Calculated properties

| Compound | Symmetry | System | Theory | Remark | Result |
|---|---|---|---|---|---|
| tetragonal Nb3Hg2 | I4/mmm, tetragonal | - | optB88-vdW | - | electronic DOS in a window of about ±0.4 eV centered on the Fermi energy 0.679 states/eV per atom |
| Pt5Ag6 | Cm | neutral Ag vacancy (site 6 of 6), 33-atom cell | HSE06 hybrid DFT | - | electronic DOS in a window of about ±0.4 eV centered on the Fermi energy 0.367 states/eV per atom |
| monoclinic Hf4Zr3N7 | C2/m, monoclinic | V_N^0 (site 2 of 4), simulation box of 42 atoms | DFT (PBEsol) | - | electronic DOS in a window of about ±0.4 eV centered on the Fermi energy 0.329 states/eV per atom |
| Mg3La4Ge | P4/mmm | - | HSE06 hybrid DFT | - | electronic DOS in a window of about ±0.4 eV centered on the Fermi energy 0.743 states/eV per atom |
| tetragonal TiV5W2 | I4/mmm, tetragonal | - | r2SCAN meta-GGA | - | electronic DOS in a window of about ±0.4 eV centered on the Fermi energy 1.354 states/eV per atom |
| tetragonal Ba4Mg3Zn | P4/mmm, tetragonal | Zn_Mg^0 (next to 8 Ba and 6 Mg), simulation box of 32 atoms | DFT (PBEsol) | - | electronic DOS in a window of about ±0.4 eV centered on the Fermi energy 0.923 states/eV per atom |
| monoclinic Y8Sb3Te4 | C2/m, monoclinic | S_Te (site 3 of 3), 1 in every 8 substituted | HSE06 hybrid DFT | - | electronic DOS in a window of about ±0.4 eV centered on the Fermi energy 0.379 states/eV per atom |
| ScPd2AgGa2 | P-3m1 | neutral Pd vacancy, 36-atom cell | HSE12s | - | electronic DOS in a window of about ±0.4 eV centered on the Fermi energy 0.362 states/eV per atom |
| hexagonal Rh3Pt | P63/mmc, hexagonal | V_Pt^0, simulation box of 24 atoms | r2SCAN+SOC | - | electronic DOS in a window of about ±0.4 eV centered on the Fermi energy 1.645 states/eV per atom |
| TiAlCoCu2 | Cmcm | - | DFT (PBEsol) | - | electronic DOS in a window of about ±0.4 eV centered on the Fermi energy 0.450 states/eV per atom; spin polarisation of the electronic states near the Fermi level 2.23 %; maximum spin magnetic moment on a single atom 0.735 Bohr magnetons; mixing enthalpy with respect to I4/mmm Ti2CoCu2 and I4/mmm Al2CoCu2 -93.75 meV per atom |
| Sc12FeAl3 | P4/mmm | neutral Fe-on-Sc antisite (site 2 of 5), 32-atom cell | r2SCAN meta-GGA | doubtful | electronic DOS in a window of about ±0.4 eV centered on the Fermi energy 1.001 states/eV per atom; spin polarisation of the electronic states near the Fermi level 30.37 %; total spin moment per cell 2.007 Bohr magnetons |
| monoclinic Zr3Ta2C5 | C2/m, monoclinic | Hf_Ta, 1 in every 6 substituted | r2SCAN meta-GGA | - | electronic DOS in a window of about ±0.4 eV centered on the Fermi energy 0.228 states/eV per atom |
| tetragonal MgAuSb | I-4m2, tetragonal | Sn_Sb, biaxial ε_∥ = -2% on (001), 12.5% Sn | vdW-DF | doubtful: it relaxed to a cell whose proportions differ from the given one's by over 8% | electronic DOS in a window of about ±0.4 eV centered on the Fermi energy 0.182 states/eV per atom |
| monoclinic IrGe4 | C2/c, monoclinic | V_Ir^0, simulation box of 30 atoms | r2SCAN meta-GGA | doubtful: the cells may differ in a second way, such as a distortion that only some of them made, so their differences needn't come from the stated change | electronic DOS in a window of about ±0.4 eV centered on the Fermi energy 0.282 states/eV per atom |
| tetragonal SrYGa | P4/nmm, tetragonal | Y_Sr^0, simulation box of 24 atoms | DFT (PBEsol) | - | electronic DOS in a window of about ±0.4 eV centered on the Fermi energy 0.731 states/eV per atom |
| Sr2Cu | Pnma | Ca substituting for Sr (site 1 of 2), 1 in 16 | HISS | - | electronic DOS in a window of about ±0.4 eV centered on the Fermi energy 0.675 states/eV per atom |
| tetragonal HfTiIrAl8 | I4/mmm, tetragonal | - | PBEsol+D3(BJ)-ATM | - | electronic DOS in a window of about ±0.4 eV centered on the Fermi energy 0.416 states/eV per atom; mixing enthalpy with respect to P4/mmm Hf2IrAl8 and P4/mmm Ti2IrAl8 4.946 meV per atom |
| tetragonal MoIrCo3Ni3 | P-4m2, tetragonal | - | MS-B86bl | - | electronic DOS in a window of about ±0.4 eV centered on the Fermi energy 1.073 states/eV per atom; spin polarisation of the electronic states near the Fermi level -0.61 %; maximum spin magnetic moment on a single atom 1.627 Bohr magnetons |
| trigonal Nb4MoCN4 | P3m1, trigonal | V_Nb^0 (site 4 of 4), simulation box of 40 atoms | MGGAC | - | electronic DOS in a window of about ±0.4 eV centered on the Fermi energy 0.257 states/eV per atom |
| orthorhombic YAuSi | Cmc21, orthorhombic | - | r2SCAN+SOC | - | electronic DOS in a window of about ±0.4 eV centered on the Fermi energy 0.381 states/eV per atom |
| tetragonal Zr2Rh2In | P4/mbm, tetragonal | In_i^0, simulation box of 30 atoms | BEEF-vdW | - | electronic DOS in a window of about ±0.4 eV centered on the Fermi energy 0.654 states/eV per atom |
| hexagonal Sc4InN3 | P63/mmc, hexagonal | - | OFR2 | - | electronic DOS in a window of about ±0.4 eV centered on the Fermi energy 0.256 states/eV per atom |
| BaPdN | P42/mmc | O substituting for N, 1 in 8 | HSE06 hybrid DFT | - | electronic DOS in a window of about ±0.4 eV centered on the Fermi energy 0.365 states/eV per atom |
| Li2BaCd2SiGe | C2/m | - | DFT (PBEsol) | - | electronic DOS in a window of about ±0.4 eV centered on the Fermi energy 0.264 states/eV per atom; mixing enthalpy with respect to R-3m Li2BaCd2Ge2 and R-3m Li2BaCd2Si2 0.441 meV per atom |
| orthorhombic TiNiCu4Al2 | Pmmm, orthorhombic | Ge_Al (next to 2 Al, 8 Cu and 2 Ti), doped with 25% germanium and biaxially strained by +1% in the (010) plane (tetragonal {100}) | HSE06 hybrid DFT | - | electronic DOS in a window of about ±0.4 eV centered on the Fermi energy 0.396 states/eV per atom |
| tetragonal WPt6Au | P4/mmm, tetragonal | Ga_Au, 1 in every 4 substituted | HSE06 hybrid DFT | - | electronic DOS in a window of about ±0.4 eV centered on the Fermi energy 0.423 states/eV per atom |
| monoclinic W3ReS2Se6 | Pm, monoclinic | - | r2SCAN meta-GGA | - | electronic DOS in a window of about ±0.4 eV centered on the Fermi energy 0.196 states/eV per atom |
| hexagonal TiCoSi | P-62m, hexagonal | - | TM | - | electronic DOS in a window of about ±0.4 eV centered on the Fermi energy 0.679 states/eV per atom |
| tetragonal WTiO4 | I-4m2, tetragonal | N_O (next to 2 Ti and 1 W), dopant: N, 25% | r2SCAN meta-GGA | - | electronic DOS in a window of about ±0.4 eV centered on the Fermi energy 0.457 states/eV per atom |
| cubic Cs2TaBr6 | Fm-3m, cubic | O_i^0, simulation box of 36 atoms | DFT-LDA | - | electronic DOS in a window of about ±0.4 eV centered on the Fermi energy 0.595 states/eV per atom |
| tetragonal Ca2CoSn8 | P4/mmm, tetragonal | - | AM05 | - | electronic DOS in a window of about ±0.4 eV centered on the Fermi energy 0.468 states/eV per atom |
| tetragonal LuNbSi | P4/nmm, tetragonal | - | r2SCAN meta-GGA | - | electronic DOS in a window of about ±0.4 eV centered on the Fermi energy 0.700 states/eV per atom |